DFT results

Compound; Symmetry; Case; Theory; Remark; Result; expt.
palladium indium germanide (Pd5InGe); P4/mmm; -; HSE06; -; calculated band gap 0.00 eV; -
MgZn3Se2STe; Pm; -; LDA; -; formation energy from the elements -0.77 eV per atom; -
V-Ru compound V3Ru; Pm-3n; -; mBEEF; -; calculated band gap 0.00 eV; -
CaMo2O4; Cmcm; -; r2SCAN; -; density of states within about 0.4 eV of the Fermi energy 0.283 states/eV per atom; -
TiTa2WN4; P3m1; -; HSE06; -; density of states within about 0.2 eV of the Fermi energy 0.163 states/eV per atom; -
L12 Fe3Ga; Pm-3m; -; PET-OMat-S (machine-learned potential); -; lowest zone-center optical phonon frequency (negative if imaginary) 180.9 cm-1; -
cubic GaN; -; +3% uniaxial strain along [111]; GFN1-xTB (tight binding); -; "strain energy 5.912 meV atom⁻¹; longitudinal stress in uniaxial tension (+) or compression (−) 4.828 GPa"; -
lanthanum scandium selenide (LaScSe2); R3m; on the lattice of YScSe2; r2SCAN; -; resistivity ρ at 300 K 30.3 μΩ-cm; -
cesium potassium silver antimonide (CsKAgSb); Ama2; -; HSE06; -; calculated band gap 1.71 eV; -
LiLuC2O6; R-3; -; LDA; -; calculated band gap 4.34 eV; -
SrNiTeO6; P312; -; LDA; without LO-TO splitting; highest optical phonon frequency at Γ 694 cm-1; -
Ga3AlAsP3; Pmm2; -; HISS+SOC; -; cell volume per atom 20.6 Å³ per atom; -
calcium ferrite-type CaAl2O4; -; -; HSE06+BSE; -; refractive index n at 589 nm with electron-hole interaction 1.867; CaAl2O4 (P21/c): refractive index = 1.643 (at 589 nm, single value)
high-pressure clinoenstatite (MgSiO3); -; at 2 GPa; HSE06; -; lowest zone-center optical phonon frequency (negative if imaginary) 167.6 cm-1; -
cobalt boride (CoB); I4_1/amd; -; r2SCAN; -; formation energy from the elements -0.26 eV per atom; -
Ba-Sr-Na compound Ba2SrNa; P4mm; -; LDA; -; formation energy from the elements 0.03 eV per atom; -